Calculated properties

| Formula | Symmetry | Method | Remark | Result |
|---|---|---|---|---|
| InCrO$_3$ (indium chromium oxide) | Pnma | r2SCAN+U | - | percent change of axes for 1 percent of volume (a) 0.24; percent change of axes for 1 percent of volume (b) 0.46; percent change of axes for 1 percent of volume (c) 0.30 |
| GaPSe$_2$S$_2$ | P222 | r2SCAN and r2SCAN+rVV10 | signs depend on the cell's orientation | ions' part of the Pockels coefficient (r52) 0.56 pm/V; ions' part of the Pockels coefficient (r41) 0.04 pm/V; ions' part of the Pockels coefficient (r63) -0.11 pm/V |